DFT results

Within HSE06 on r2SCAN geometries, an ordered alloy with C on 1 of 8 Si sites in Si in Fd-3m (neutral Si7C cell of symmetry P-43m, in shear on (111) along [11-2], other stresses relaxed) (remark: not checked against measurements; earlier instabilities weren't tested) is found to have a τ_ideal (est. at r2SCAN γ_peak) of 8.95 GPa.

Within r2SCAN, AlN in P63mc (B4 structure, fully relaxed (pure) shear in the (10-11)[-12-10] system) (remark: this method missed its lab check) is found to have a τ_ideal (true shear stress, first peak) of 23.2 GPa and a ratio of ideal shear strength to shear modulus of 0.174.